Mg2RuH6 in Fm-3m by r²SCAN with spin–orbit coupling => spin splitting ΔE_VB 0.00 meV, linear spin-splitting coefficient for holes 0.00 eV Å, conduction-band spin splitting Δ_c 0.00 meV, conduction-band spin-splitting constant α 0.00 eV Å
trigonal CsPr(SeO4)2 in P-3, no. 147 by r²SCAN => electron occupation of the 2p subshell per oxygen atom 4.9, centre of gravity of the occupied O 2p states with respect to the top of the valence band -1.79 eV
Na2TiSnCl8 in P2/m by r²SCAN+rVV10 => energy separation between the two highest valence bands 1.71 eV
Mg2ZnO3 in Cmc21 by r²SCAN => electron effective mass 0.34 m0